Crystal & Symmetry & Functional & Result \\
\hline
U$_3$Ba$_2$S$_8$ & C2/m & r2SCAN+rVV10 & DOS-weighted average of E − E$_F$ over occupied S 3p states -3.03 eV \\
MgMn$_5$TiP$_6$O$_{24}$ & P1 & r2SCAN+U & calculated band gap 0.55 eV \\
ZrPd$_2$O$_6$ & P-31m & r²SCAN & compression modulus 217 GPa \\
chromium & Pm-3n & r²SCAN & closest Cr–Cr contact distance 2.25 Å \\